Calculated properties

When Hf₂TiNbN₄ (P3m1, No. 156) is calculated with r2SCAN, the volume is 11 Å³/atom.
We ran r2SCAN on Au2Al2Se3Te (C2) and found that its mean electronic relative permittivity is 8.074 and its long-wavelength refractive index (mean over directions) is 2.841.
When PbInN (P4/nmm, No. 129) is calculated with optB86b-vdW, the computed band gap is 0.0 eV.
When MoSbF₆ (R-3, No. 148) is calculated with PBEsol (remark: doubtful: two programs disagree under PBEsol), the volume is 17 Å³/atom.
When chalcopyrite AgInSe₂ (ε_biax = +0.5% in the (110) plane) is calculated with r2SCAN, the computed smallest direct gap is 0.392 eV. Experiment gives unstrained AgInSe2 (chalcopyrite, I-42d) a band gap of 1.24 eV (300 K).
We ran HSEsol on Sr2IrNi (R3m) and found that its density of states within about 0.2 eV of the Fermi level is 0.640 states/eV per atom and its mean Fermi velocity is 4.323 10⁵ m/s.
We ran LDA on ZrC₂ (P6/mmm, No. 191) and found that its volume is 9 Å³/atom.
When CdZnOS (P4/nmm) is calculated with MACE-MPA-0 (machine-learned potential), the lowest optical phonon at the zone centre (negative if imaginary) is 42.00 cm⁻¹.